Q: What does DFT (r2SCAN) give for rhombohedral ordered CdS₀.₆Se₀.₄ (R3m) (ε_biax = +1% in the (0001) plane)?
A: The strain energy per atom is 1.550 meV atom⁻¹ and the average in-plane stress (tensile positive) is 0.921 GPa.

Q: What does MACE-MPA-0 (machine-learned potential) give for Ga2InAsSb2 (I-4m2) (+3% shear strain between [001] and [110])?
A: The strain energy per atom is -1.639 meV atom⁻¹ and the τ_shear is -0.079 GPa.

Task: estimate the MACE-MPA-0 (machine-learned potential) result for orthorhombic LiC (Immm) (ε_biax = -2% in the (001) plane).
Answer: strain energy per atom 4.432 meV atom⁻¹ and average in-plane stress (tensile positive) -3.067 GPa

Q: What does DFT (PBE) give for NiAs-type SnCu (P6₃/mmc) (uniaxial strain ∥ [0001]: +2.25%, transverse dimensions constant) (remark: doubtful)?
A: The strain energy per atom is 4.135 meV atom⁻¹.

Task: estimate the PBE+D3(BJ) result for trigonal ordered W₀.₅Mo₀.₅S₁.₇₅Te₀.₂₅ (P3m1) ((0001) biaxial strain, ε∥ = +2.25%, ε⊥ = 0).
Answer: strain energy per atom 14.74 meV atom⁻¹ and average in-plane stress (tensile positive) 5.733 GPa

Task: estimate the MACE-MPA-0 (machine-learned potential) result for monoclinic PtNi₃GeSi₃ (Pm) (ε_biax = +1.2% in the (001) plane).
Answer: strain energy per atom 2.546 meV atom⁻¹ and average in-plane stress (tensile positive) 2.517 GPa

Task: estimate the MACE-MPA-0 (machine-learned potential) result for MnP-type PtSi (under uniaxial strain of +0.5% in the [100] direction).
Answer: strain energy per atom 0.225 meV atom⁻¹ and uniaxial stress (tension positive) 0.933 GPa

Task: estimate the MACE-MPA-0+D3(BJ) (machine-learned potential) result for Sc2InAlN4 (P2/m) (-1.5% biaxial strain in the (001) plane).
Answer: strain energy per atom 8.029 meV atom⁻¹ and average in-plane stress (tensile positive) -8.200 GPa

Task: estimate the revPBE+D3(BJ) result for rhombohedral Bi (shear strain of +4.5% between the [11̄00] and [0001] directions).
Answer: strain energy per atom 6.078 meV atom⁻¹ and τ_shear 1.225 GPa

Task: estimate the rigid-ion Morse (force field) result for monoclinic GeSi₂O₆ (C2) (uniaxial strain ∥ [001]: +1.5%, transverse dimensions constant).
Answer: strain energy per atom 0.739 meV atom⁻¹ and uniaxial stress (tension positive) 1.135 GPa

Task: estimate the MACE-MPA-0 (machine-learned potential) result for orthorhombic VWC₂ (Pmm2) ((001) biaxial strain, ε∥ = -4.5%, ε⊥ = 0).
Answer: strain energy per atom 132.8 meV atom⁻¹ and average in-plane stress (tensile positive) -54.05 GPa

Task: estimate the PET-OMat-S+D3(BJ) (machine-learned potential) result for monoclinic ordered Hf₀.₇₅Zr₀.₂₅S₁.₇₅Se₀.₂₅ (Cm) (under uniaxial strain of -1.2% in the [010] direction).
Answer: strain energy per atom 1.215 meV atom⁻¹ and uniaxial stress (tension positive) -1.506 GPa